DFT results

With SCAN+rVV10, we obtain for trigonal Ca2MgSe3 (space group No. 164) an electron effective mass m* of 0.42 m_0.